DFT results

crystal, space group, system, functional, remark, result
GeAsSe, No. 52, Pd in an interstitial position, r²SCAN+rVV10, -, Bader charge of the Pd atom (defect charge +2) 0.08 e; Bader charge of the Pd atom (defect charge +1) 0.04 e; Bader charge of the Pd atom (defect charge 0) -0.10 e
zinc-blende CdS, F-43m, Pd on Cd's site, r2SCAN, -, Bader charge of the Pd atom (defect charge +1) 0.57 e; Bader charge of the Pd atom (defect charge 0) 0.50 e; Bader charge of the Pd atom (defect charge -1) 0.31 e
C40 MoSi2, -, Pd in an interstitial position, r2SCAN, "may be far off, from a poor partition", Bader charge of the Pd atom (defect charge 0) -2.51 e
hafnium zirconium oxide (HfZrO4), No. 65, Pd incorporated on the Hf sublattice, r2SCAN, -, Bader charge of the Pd atom (defect charge 0) 1.56 e; Bader charge of the Pd atom (defect charge -1) 1.35 e; Bader charge of the Pd atom (defect charge -2) 1.13 e; Bader charge of the Pd atom (defect charge -3) 0.70 e; Bader charge of the Pd atom (defect charge -4) 0.12 e